When HfPd2O6 [P-31m] is calculated with r2SCAN meta-GGA, the electron effective mass m* is 0.60 mₑ.
We ran PET-OMAD-S (machine-learned potential) on the zirconium mercury telluride ZrHgTe2 [R-3m, rhombohedral] and found that its Hill shear modulus is 18.12 GPa, its Young's modulus E in the Hill approximation is 45.37 GPa, its c11 is 75.09 GPa, its c12 is 19.75 GPa, its c13 is 17.70 GPa and its c33 is 34.12 GPa.
When the In-La-Y compound In4LaY [F-43m, cubic] is calculated with WC, the atomic volume is 25.6 Å3/atom.
We ran HSE06 hybrid DFT on ScYInGa [P4mm] (on the lattice of LaYInGa) and found that its near-Fermi-level density of states (DOS, window half-width ≈ 0.2 eV) is 0.547 states/eV per atom and its average Fermi velocity is 5.155 10⁵ m/s.
We ran DFT (PBEsol) on the yttrium tungsten oxide YWO4 [Cmmm, orthorhombic] and found that its lowest zone-centre optic mode frequency (negative when imaginary) is 31.61 cm^-1.
We ran r2SCAN meta-GGA on ordered Hg0.5Zn0.5Te [P-4m2, tetragonal] (+3% isotropic strain within the (001) plane) and found that its lattice parameter a is 4.605 Å, its unit-cell edge length c is 6.136 Å, its density ρ is 6.651 g/cm^3, its mean nearest-neighbor separation is 2.731 Å, its minimum first-shell coordination distance d_min of Hg is 2.845 Å and its largest Hg–ligand distance in the first coordination shell is 2.845 Å.
When ZnPb4Se2Te3 [I-4m2, tetragonal] is calculated with HSE06 hybrid DFT, the calculated E_gap is 0.84 eV.
We ran HSE06 hybrid DFT on ordered PbSnTe0.5S0.5Se [Pm, monoclinic] (remark: doubtful: the gap is so narrow that the bands may be inverted) and found that its directionally averaged hole effective mass (harmonic mean) is 0.155 mₑ.
We ran r²SCAN+rVV10 on SnSi5C6 [Pmm2] and found that its electron effective mass m* is 0.29 mₑ.
When Cd2SrO3 [P-3m1] is calculated with PET-OMAD-S (machine-learned potential), the Hill shear modulus is 40.94 GPa, the Young's modulus E in the Hill approximation is 109.9 GPa, the c11 is 178.5 GPa, the c12 is 92.95 GPa, the c13 is 83.88 GPa and the c33 is 163.9 GPa.
When Si2Ge3C [Imm2, orthorhombic] is calculated with HSE06 hybrid DFT (remark: without LO-TO splitting), the ω_max(Γ) is 671 cm^-1.
When HfGeSi2O8 [Immm, orthorhombic] is calculated with PET-OMAD-S (machine-learned potential), the atomic volume is 9.4 Å3/atom.
We ran r2SCAN meta-GGA on InB4P3As2 [R3m, rhombohedral] (under an applied pressure of 6 GPa) and found that its lowest zone-centre optic mode frequency (negative when imaginary) is 24.63 cm^-1.
We ran r2SCAN meta-GGA on the Zr-Cu-Pd-Al compound Zr2CuPdAl2 [C2/m, monoclinic] (remark: doubtful: two programs disagree under PBEsol) and found that its total magnetic moment per atom is 0.34 Bohr magnetons per atom.
We ran SOGGA on the calcium iron nitride Ca2FeN2 [C2/m, monoclinic] (remark: not the ground state) and found that its calculated E_gap is 0.00 eV.
We ran rev-vdW-DF2 on Sn4CGe3 [P-4m2, tetragonal] and found that its E_form is 0.40 eV/atom.
When the gallium selenide Ga2Se3 [Cc, monoclinic] (at the lattice parameters of Ga2S3) is calculated with r2SCAN meta-GGA (remark: doubtful: two programs disagree under PBEsol), the mean nearest-neighbor separation is 2.335 Å.
When the W-Ir-Pt compound W2IrPt [P4/mmm, tetragonal] is calculated with HSE06 hybrid DFT, the lowest zone-centre optic mode frequency (negative when imaginary) is 92.78 cm^-1.
When ordered Sn0.375Ge0.25Si0.375 [P3m1, trigonal] (under an applied pressure of 1.5 GPa) is calculated with DFT (PBEsol), the near-Fermi-level density of states (DOS, window half-width ≈ 0.2 eV) is 0.189 states/eV per atom.
When the scandium carbide Sc2C [P-3m1, trigonal] is calculated with r2SCAN meta-GGA, the atomic volume is 18.0 Å3/atom.
When V2AlC MAX phase [P6_3/mmc, hexagonal] is calculated with HISS, the lowest zone-centre optic mode frequency (negative when imaginary) is 117.7 cm^-1.
When the Ni-Ag compound Ni7Ag [Fm-3m, cubic] is calculated with PBEsol+DMFT, the calculated E_gap is 0.00 eV.
We ran PBE0 on the calcium magnesium arsenide CaMg5As4 [P-3m1, trigonal] and found that its calculated smallest direct gap is 2.632 eV.
We ran RS-DDH on Cs2CaS2O8 [R-3m, rhombohedral] and found that its calculated E_gap is 9.32 eV.